| crystal | case | method | remark | ⁷¹Ga QCC (C_Q) [MHz] |
|---|---|---|---|---|
| amorphous In-Ga oxide (In:Ga = 3:1) | Ga atom (bonded to 6 O at 1.87 to 2.17 Å), defect-free, quenched sample 5 | LAK on r2SCAN geometries | such values missed their lab check; a learned potential made the glass | 13.7 |